Computed values

YScInN3 [P3m1] was studied in r2SCAN, where its conduction-band effective mass equals 0.50 m₀.
Within PBEsol, InNbO$_4$ [Cmmm, orthorhombic] (in the unit cell of BiNbO$_4$) is found to have a conduction-band effective mass of 0.42 m₀.
Within PBE, Sr$_2$HfZrO$_6$ [Pmm2, orthorhombic] is found to have a conduction-band effective mass of 0.59 m₀.
Within AM05, SnGeSi$_2$O$_8$ [Pmmm, orthorhombic] (+1.5% uniaxial deformation along [010]) is found to have a conduction-band effective mass of 0.29 m₀.
WS2 [P63/mmc] was studied in GFN1-xTB (tight binding) (remark: doubtful), where its conduction-band effective mass equals 0.87 m₀.
HfO2 [Pca21] (+3% biaxial strain in the (001) plane) was studied in PBEsol, where its conduction-band effective mass equals 1.78 m₀.
hexagonal LiZnSb [P6$_3$mc, hexagonal] (at p = 6 GPa) was studied in r2SCAN+rVV10, where its conduction-band effective mass equals 0.32 m₀.
Within PBEsol, ordered Sn$_{0.25}$Si$_{0.75}$O$_2$ [P2/m, monoclinic] (-1.5% uniaxial deformation along [001]) is found to have a conduction-band effective mass of 0.41 m₀.
cubic K$_3$Sb [Fm$\bar{3}$m, cubic] (at p = 2 GPa) was studied in PBE+D3, where its conduction-band effective mass equals 0.16 m₀.
MnO [R$\bar{3}$m, rhombohedral] (-1.5% (0001) biaxial strain, out-of-plane dimension fixed) was studied in r2SCAN, where its conduction-band effective mass equals 0.34 m₀.
Within WC, KLiTe [P4/nmm, tetragonal] is found to have a conduction-band effective mass of 0.24 m₀.
Within PBE, Cd$_2$SnMgSe$_4$ [Pmm2, orthorhombic] is found to have a conduction-band effective mass of 0.32 m₀.
Rb$_2$S$_3$ [Cmc2$_1$, orthorhombic] was studied in TPSS, where its conduction-band effective mass equals 0.64 m₀.
brookite TiO2 [Pbca] (+1% biaxial strain in the (001) plane) was studied in GFN1-xTB (tight binding) (remark: doubtful), where its conduction-band effective mass equals 2.86 m₀. Experiment gives unstrained TiO2 (anatase, I41/amd) an electron mass of 1 m_e (smallest effective mass, slightly oxygen-deficient).
Zn$_3$O$_2$S [Imm2, orthorhombic] was studied in PBE, where its conduction-band effective mass equals 0.13 m₀.
Within PBE, LaLuAl$_2$O$_6$ [Pm, monoclinic] is found to have a conduction-band effective mass of 0.53 m₀.
Within PBEsol, ordered Mg$_{0.75}$Zn$_{0.25}$O [Pm$\bar{3}$m, cubic] is found to have a conduction-band effective mass of 0.28 m₀.
Within r2SCAN, LaAl$_3$O$_6$ [P3m1, trigonal] is found to have a conduction-band effective mass of 1.46 m₀.
ZrGe$_2$SiO$_8$ [Imm2, orthorhombic] (at p = 4 GPa) was studied in r2SCAN, where its conduction-band effective mass equals 0.34 m₀.
Within PBE+D3, La$_2$S$_2$Te [I4/mmm, tetragonal] (at p = 4 GPa) (remark: doubtful) is found to have a conduction-band effective mass of 0.42 m₀.
Within PBEsol, CsSnI$_2$Br perovskite [P4/mmm, tetragonal] (remark: doubtful: the gap is so narrow that the bands may be inverted) is found to have a conduction-band effective mass of 0.06 m₀.
TiGe$_3$O$_8$ [C2/m, monoclinic] was studied in PBEsol, where its conduction-band effective mass equals 1.21 m₀.
gamma-Li$_3$AsO$_4$ [Pnma, orthorhombic] ((001) biaxial strain, ε = +1.5%) was studied in PBE (remark: doubtful: the differences between the cells may be largely numerical noise or rounding), where its conduction-band effective mass equals 0.62 m₀.
Mg2ZrSnO6 [P4/mmm] was studied in SCAN, where its conduction-band effective mass equals 0.29 m₀.
LiAsF6 [R-3] (+1% biaxial strain in the (10-10) plane) was studied in PBE, where its conduction-band effective mass equals 1.26 m₀.
ScTaO4 [P-4m2] was studied in PBEsol (remark: doubtful), where its conduction-band effective mass equals 0.65 m₀.
ordered GaSe$_{0.5}$S$_{0.5}$ [P6$_3$mc, hexagonal] ((0001) biaxial strain, ε = +0.75%) was studied in PBE+D3(BJ), where its conduction-band effective mass equals 0.15 m₀.
Within LAK, CsH2PO4 [P21/m] (+1.12% shear strain between [001] and [010]) is found to have a conduction-band effective mass of 0.46 m₀.
Within PBEsol, Ba3Ti2SnO9 [Pmm2] is found to have a conduction-band effective mass of 1.42 m₀.
Within revPBE, BaSrTi$_2$O$_6$ [P4mm, tetragonal] (+0.8% uniaxial deformation along [110]) is found to have a conduction-band effective mass of 0.59 m₀.
SbAlP$_2$ [Cm, monoclinic] was studied in PBE, where its conduction-band effective mass equals 0.25 m₀.
TiNbNO$_3$ [P2$_1$, monoclinic] (in the unit cell of ZrNbNO$_3$) was studied in PBEsol (remark: doubtful), where its conduction-band effective mass equals 1.85 m₀.